Simulation summary

* monoclinic AsSe2 [#12]: r²SCAN+D3(BJ) a 15.67 Å, lattice constant b 3.846 Å, unit cell dimension c 12.05 Å
* trigonal Pt5S5Se4Te [#156]: r²SCAN+D3(BJ) a 3.669 Å, unit cell dimension c 25.79 Å
* stannite-type Cu2CoGeS4, boron replacing germanium, 1 in 4: r2SCAN meta-GGA (remark: not the ground state) a 5.171 Å, unit cell dimension c 10.48 Å, doped-site bond distance d_avg, averaged over the 4 nearest neighbours 1.970 Å, relative change in volume per atom -3.439 %
* orthorhombic PtZn3 [#59]: r2SCAN meta-GGA a 4.374 Å, lattice constant b 5.330 Å, unit cell dimension c 4.816 Å
* monoclinic Sr2CaPbS4 [#10]: HSE06 hybrid DFT a 7.265 Å, lattice constant b 4.201 Å, unit cell dimension c 7.301 Å
* hexagonal TaAgS2 [#194]: r2SCAN meta-GGA a 3.322 Å, unit cell dimension c 15.81 Å
* rhombohedral Ga4Al3P4As3 [#160]: r2SCAN meta-GGA a 3.924 Å, unit cell dimension c 67.34 Å
* orthorhombic Fe3O4 [#38], lead replacing iron (site 2 of 2), 1 in 18: r2SCAN meta-GGA a 9.966 Å, lattice constant b 2.846 Å, unit cell dimension c 9.903 Å, doped-site bond distance d_avg, averaged over the 6 nearest neighbours 2.403 Å, relative change in volume per atom 4.396 %
* Ga2PAs [P1], Ge substituting for Ga (site 3 of 4), under +2% of biaxial strain in the (010) plane ({110} on the underlying cubic axes), 1 in 16: DFT (PBEsol) a 3.898 Å, lattice constant b 6.906 Å, unit cell dimension c 6.930 Å, doped-site bond distance d_avg, averaged over the 4 nearest neighbours 2.466 Å, relative change in volume per atom 0.411 %
* tetragonal HfPd9Sn2 [#123]: r2SCAN meta-GGA a 3.995 Å, unit cell dimension c 11.99 Å
* monoclinic Y5TiN6 [#12]: r2SCAN meta-GGA a 5.855 Å, lattice constant b 10.14 Å, unit cell dimension c 5.846 Å
* hexagonal Nb3S4 [#176], lanthanum replacing niobium, 1 in 12: r2SCAN meta-GGA a 9.714 Å, unit cell dimension c 3.451 Å, doped-site bond distance d_avg, averaged over the 8 nearest neighbours 2.947 Å, relative change in volume per atom 6.610 %
* trigonal BaMnPtO6 [#149]: r2SCAN meta-GGA a 5.120 Å, unit cell dimension c 5.712 Å
* Ga2Al2PAs3 [Cm], O substituting for As (site 4 of 4), 1 in 12: r2SCAN meta-GGA a 11.06 Å, lattice constant b 7.834 Å, unit cell dimension c 9.786 Å, doped-site bond distance d_avg, averaged over the 4 nearest neighbours 2.235 Å, relative change in volume per atom -2.893 %
* δ-Pd2Al3, nickel replacing aluminum (11-fold site), 1 in 27: r2SCAN meta-GGA a 4.202 Å, unit cell dimension c 5.174 Å, doped-site bond distance d_avg, averaged over the 11 nearest neighbours 2.746 Å, relative change in volume per atom -0.489 %
* hexagonal YNbN2 [#194], vanadium replacing niobium, 1 in 8: r2SCAN meta-GGA a 3.179 Å, unit cell dimension c 11.02 Å, doped-site bond distance d_avg, averaged over the 6 nearest neighbours 2.232 Å, relative change in volume per atom -0.893 %
* monoclinic VMo3Ge5Si3 [#6], aluminum replacing germanium (site 1 of 5), 1 in 10: r2SCAN meta-GGA a 6.250 Å, lattice constant b 3.353 Å, unit cell dimension c 8.560 Å, doped-site bond distance d_avg, averaged over the 10 nearest neighbours 2.750 Å, relative change in volume per atom 0.054 %
* D019 Ni3In, tantalum replacing indium, 1 in 6: r2SCAN meta-GGA a 5.250 Å, unit cell dimension c 4.187 Å, doped-site bond distance d_avg, averaged over the 12 nearest neighbours 2.587 Å, relative change in volume per atom -1.313 %
* tetragonal NaGaGeS4 [#82]: r2SCAN meta-GGA a 6.213 Å, unit cell dimension c 8.787 Å
* monoclinic Cs2PdSeTe [#8], bismuth replacing tellurium, 1 in 7: HSE06 hybrid DFT a 9.095 Å, lattice constant b 11.10 Å, unit cell dimension c 3.993 Å, doped-site bond distance d_avg, averaged over the 2 nearest neighbours 2.658 Å, relative change in volume per atom 0.683 %
* Si2Te3, 2D sheet: r2SCAN meta-GGA a 6.799 Å, separation of the outermost nuclei along the surface normal 3.636 Å
* Hf4PdGa [P4/mcc], Cd substituting for Pd, 1 in 4: r2SCAN meta-GGA a 6.692 Å, unit cell dimension c 5.313 Å, doped-site bond distance d_avg, averaged over the 10 nearest neighbours 2.858 Å, relative change in volume per atom 1.289 %
* In4P2AsSb [P-4m2]: HSE06 hybrid DFT a 4.321 Å, unit cell dimension c 12.23 Å
* monoclinic ordered PtSe1.5Te0.5 [#12], indium replacing platinum (next to 5 Se and 1 Te), 1 in 12: r²SCAN+rVV10 a 12.54 Å, lattice constant b 3.831 Å, unit cell dimension c 12.55 Å, doped-site bond distance d_avg, averaged over the 6 nearest neighbours 2.750 Å, relative change in volume per atom 2.637 %
* cubic CaMgAl4 [#216]: r2SCAN meta-GGA a 7.820 Å
* rhombohedral Cs5CuSb2 [#166]: HSE06 hybrid DFT a 6.501 Å, unit cell dimension c 29.83 Å
* monoclinic MnVSe3 [#6]: r²SCAN+rVV10 a 6.745 Å, lattice constant b 3.492 Å, unit cell dimension c 9.083 Å
* rhombohedral Ba2LaTaO6 [#148], chromium replacing tantalum, 1 in 4: r2SCAN meta-GGA a 6.101 Å, unit cell dimension c 14.78 Å, doped-site bond distance d_avg, averaged over the 6 nearest neighbours 1.896 Å, relative change in volume per atom -1.975 %
* tetragonal LaVNiP2 [#119], calcium replacing lanthanum, 1 in 5: r2SCAN meta-GGA a 3.852 Å, unit cell dimension c 11.64 Å, doped-site bond distance d_avg, averaged over the 16 nearest neighbours 3.329 Å, relative change in volume per atom -0.699 %
* monoclinic SrLa5Au6 [#12]: r2SCAN meta-GGA a 5.347 Å, lattice constant b 16.07 Å, unit cell dimension c 7.530 Å
* monoclinic Mg11YCu [#12]: r2SCAN meta-GGA a 5.728 Å, lattice constant b 14.18 Å, unit cell dimension c 7.600 Å
* TiMo3Te8 [Pmm2]: r²SCAN+rVV10 a 3.576 Å, lattice constant b 14.00 Å, unit cell dimension c 6.233 Å